## 4H-SiC in P63mc, Pd on Si's site, on the 2b site with 4 C neighbours at a mean 1.89 Å
HSE06 results
most positive stable charge: 2 e
lowest stable charge state: -2 e